| Compound | Space group | Case | Method | Remark | Defect formation energy [eV] |
|---|---|---|---|---|---|
| Ba₃SrTa₂O₉ | P3̄m1, trigonal | neutral O monovacancy (6-fold site), 30-atom cell, μi = μi(pure element) | DFT (LDA) | - | 6.6 |
| Hf5Si3 | P63/mcm | neutral Si vacancy, 32-atom cell, Si-rich | PET-OMat-S (machine-learned potential) | - | 3.5 |
| HfTa₃C₄ | Pm3̄m, cubic | neutral Ta-on-Hf antisite, 32-atom cell, μi = μi(pure element) | DFT-PBE | doubtful | 0.7 |
| Hf2CN | P-3m1 | neutral C-on-N antisite, 36-atom cell, from the pure elements | SCAN | doubtful: it includes the strain energy of another functional's geometry | 2.2 |
| InGa₃Se₄ | P3m1, trigonal | neutral Ga monovacancy (site 1 of 3), 32-atom cell, μi = μi(pure element) | PBE+D3(BJ) | - | 2.6 |
| Zn₃SSe₂ | P3m1, trigonal | neutral Zn monovacancy (next to 1 S and 3 Se), 24-atom cell, μi = μi(pure element) | DFT-PBE | - | 3.2 |
| La₄InSnGe₄ | P4/m, tetragonal | neutral Sn-on-Ge antisite, 30-atom cell, μi = μi(pure element) | r2SCAN+SOC | doubtful: it includes the strain energy of another functional's geometry | 0.3 |
| GaAl₄Sb₅ | Cm, monoclinic | neutral Sb-on-Al antisite (site 2 of 2), 50-atom cell, μi = μi(pure element) | PET-OMAD-S (machine-learned potential) | - | 1.1 |
| SnSi₄ | Cm, monoclinic | neutral Si monovacancy (site 7 of 8), in the silicon-rich limit, using a cell of 30 atoms | DFT-PBEsol | doubtful | 1.5 |
| Al₂NP | R3m, rhombohedral | neutral P-on-Al antisite (3-fold site), 28-atom cell, μi = μi(pure element) | MACE-MPA-0 (machine-learned potential) | - | 3.0 |
| W₂MoSi₆ | C222, orthorhombic | neutral W monovacancy, 36-atom cell, μi = μi(pure element) | DFT-PBEsol | - | 2.4 |
| Hf₃ZrO₈ | Pmm2, orthorhombic | neutral Hf monovacancy (site 1 of 2), 24-atom cell, μi = μi(pure element) | MACE-MPA-0 (machine-learned potential) | - | 15.9 |
| TiS₂ | I4₁/amd, tetragonal | neutral Ti monovacancy, in the sulfur-rich limit, using a cell of 24 atoms | DFT-PBEsol | - | 3.3 |
| Ga₃P₂As | P1, triclinic | neutral P monovacancy (site 1 of 4), 24-atom cell, μi = μi(pure element) | PBE+D3(BJ) | doubtful: it includes the strain energy of another functional's geometry | 2.7 |
| Pt₃SSe₅ | P3m1, trigonal | neutral Pt monovacancy (site 2 of 3), 36-atom cell, μi = μi(pure element) | MACE-MPA-0 (machine-learned potential) | doubtful: it includes the strain energy of another functional's geometry | 1.8 |
| LaAlSi | I4₁md, tetragonal | neutral Si-on-Al antisite, 30-atom cell, μi = μi(pure element) | AM05 | doubtful: it includes the strain energy of another functional's geometry | 0.1 |
| MnFe₂Al | R3̄m, rhombohedral | neutral Al monovacancy, 32-atom cell, μi = μi(pure element) | SevenNet-0 (machine-learned potential) | - | 2.3 |
| Mo₄Se₇Te | P3m1, trigonal | neutral Te-on-Mo antisite (site 4 of 4), 48-atom cell, μi = μi(pure element) | r2SCAN+rVV10 | doubtful: it includes the strain energy of another functional's geometry | 5.9 |
| InGa₂As₃ | Cm, monoclinic | neutral Ga-on-In antisite, biaxial ε∥ = +0.8% in (101̄0) ({211} in cubic indices), 24 atoms/cell, μi from the pure elements | revPBE+D3(BJ) | doubtful: it includes the strain energy of another functional's geometry | -0.4 |
| Li₄SiO₄ | P1̄, triclinic | neutral Li monovacancy (site 1 of 4), 54-atom cell, μi = μi(pure element) | MACE-MPA-0 (machine-learned potential) | - | 3.5 |
| YSc₂In₂N₅ | R3m, rhombohedral | neutral N monovacancy (next to 6 Sc), 30-atom cell, μi = μi(pure element) | SCAN | doubtful: it includes the strain energy of another functional's geometry | 4.1 |
| MoVS4 | P-6m2 | neutral S vacancy (next to 3 V), 24-atom cell, from the pure elements | SevenNet-l3i5 (machine-learned potential) | doubtful: it includes the strain energy of another functional's geometry | 1.6 |
| C3Si2 | R3m | neutral C vacancy (site 3 of 6), 40-atom cell, Si-rich | DFT-PBEsol | - | 1.5 |
| galena (PbS) | Fm-3m | neutral Pb vacancy, 32-atom cell, Pb-rich | DFT-PBEsol | doubtful: it includes the strain energy of another functional's geometry | 2.6 |